According to r²SCAN, the (001) InSe surface (space group No. 139) (top layer In, then Se) has an outer atoms move out from slab middle (In) of -0.06 Å.
At the r2SCAN+rVV10 with HSE06 band edges level, an interstitial H atom in Y$_{2}$TeSe$_{2}$ (space group No. 71) (under the most favorable growth conditions for the defect) shows a formation energy with Fermi level in mid gap of 1.35 eV.
At the HSE06 level, an interstitial H atom in Cs$_{2}$GeCl$_{6}$ (space group No. 225) shows a transition level above valence band (+1/0) of 2.84 eV, a transition level below conduction band (+1/0) of 0.62 eV, a transition level above valence band (0/-1) of 3.18 eV and a transition level below conduction band (0/-1) of 0.29 eV.
According to r2SCAN with HSE06 band edges, a vacancy on the Y sublattice in YPS (space group No. 62) (Wyckoff position 4c at (0.01, 0.25, 0.15), growth conditions giving the defect its lowest formation energy) (remark: further charges may be stable) has a formation energy with Fermi level at valence band top (charge -1) of 3.34 eV and a formation energy with Fermi level at valence band top (charge -3) of 4.93 eV.
At the r²SCAN level, the (001) HfZrO$_{4}$ surface (space group No. 115) (top layer O, then Hf and, on the other side, top layer O, then Zr) shows a mean surface energy of 1.42 J/m², a filled surface states above valence top of 0.76 eV, an empty surface states below conduction bottom of 0.30 eV and a mean tensile surface stress averaged over directions of 2.2 N/m.
At the r2SCAN+rVV10 level, the (130) surface of BaPdS2 (space group Cmcm) (ending in S over BaS) shows a filled surface states above valence top of 0.30 eV and a tensile surface stress averaged over directions of 0.2 N/m.
According to r2SCAN with HSE06 band edges, huntite-type NdGa$_{3}$(BO$_{3}$)$_{4}$ has a p type limit above valence band of 1.38 eV.
According to r²SCAN, the (110) Cu3Au-type Mn$_{3}$Rh surface (top layer half a plane of MnRh, then 2 Mn) has a surface energy of 2.02 J/m².
At the HSE06 level, the (001) SrAl$_{2}$O$_{4}$ surface (space group No. 5) (top layer O, then Al, from the bulk band edges) shows an electron affinity of 2.49 eV.
According to r2SCAN with HSE06 band edges, La on the Sr site in SrBe$_{3}$O$_{4}$ (space group No. 190) (under the most favorable growth conditions for the defect) (remark: further charges may be stable) has a formation energy with Fermi level at valence band top (charge +1) of -3.84 eV.
At the r2SCAN+rVV10 level, the (010) In$_{3}$SbTe$_{2}$ surface (space group No. 71) (top layer In$_{3}$SbTe$_{2}$, then In$_{3}$SbTe$_{2}$) shows a surface energy of 0.43 J/m².
At the DD-RSH-CAM level, an interstitial H atom in InGaN$_{2}$ (space group No. 26) shows a transition level above valence band (+1/0) of 1.71 eV and a transition level below conduction band (+1/0) of 0.01 eV.
According to r2SCAN+rVV10, PtTiTe2 (space group P21/c) has a nearest neighbours (Pt–Te) of 2.64 Å and a nearest neighbours (Pt–Ti) of 2.68 Å.
According to PBE0, F on O's site next to N on O's site in MgO (space group Fm-3m) (remark: F_O–N_O(+4) may not be converged) has a binding energy (positive if they attract) (F_O(+1) + N_O(+3) → F_O–N_O(+4)) of -0.80 eV.
At the r2SCAN with HSE06 band edges level, a vacancy on the S sublattice in AgZnPS$_{4}$ (space group No. 33) (4a (0.17, 0.95, 0.85)) (remark: further charges may be stable) shows a transition level above valence band (+2/+1) of 0.59 eV, a transition level below conduction band (+2/+1) of 2.80 eV, a transition level above valence band (+1/0) of 0.84 eV and a transition level below conduction band (+1/0) of 2.56 eV.
At the HSE06 level, Mg on the Li site in chalcopyrite LiAlTe$_{2}$ shows a transition level above valence band (+1/-1) of 2.68 eV and a transition level below conduction band (+1/-1) of 0.40 eV.
According to r²SCAN, the (100) TiMnIrGe surface (space group No. 216) (top layer half a plane of MnIr, then TiGe) has a tensile surface stress averaged over directions of 3.2 N/m.
At the HSE06 level, the (11$\bar{2}$0) In$_{7}$S$_{10}$ surface (space group No. 155) (top layer S, then 2 S, from the bulk band edges) shows an electron affinity of 4.13 eV.
At the r²SCAN level, the (210) Ni$_{2}$Si surface (space group No. 62) (top layer NiSi, then Ni) shows a work function of 5.03 eV. When Ni2Si (Pnma) is measured, the work function is 4.94 eV.
According to r²SCAN, the (011) Cu$_{7}$Ag surface (space group No. 47) (top layer half a plane of Cu, then Cu, Cu, Cu and Ag) has a work function of 4.41 eV.
At the r2SCAN+rVV10 level, the (010) C$_{8}$H$_{7}$NdO$_{9}$ surface (space group No. 2) (top layer Nd, then HO$_{3}$) shows a surface energy of 0.86 J/m².
According to r²SCAN, the (0001) BaAg$_{2}$ surface (space group No. 191) (top layer 2 Ag, then Ba) has a work function of 4.22 eV.
According to r²SCAN, the (100) Y$_{2}$Rh$_{2}$CuSi$_{3}$ surface (space group No. 38) (top layer YRhSi$_{2}$, then YRhCuSi and, on the other side, top layer YRhCuSi, then YRhSi$_{2}$) has a mean surface energy of 1.99 J/m² and a mean tensile surface stress averaged over directions of 1.2 N/m.
According to DD-RSH-CAM, an interstitial Li atom in 2H-WSe$_{2}$ (space group No. 194) has a transition level above valence band (+1/0) of 1.46 eV and a transition level below conduction band (+1/0) of 0.06 eV.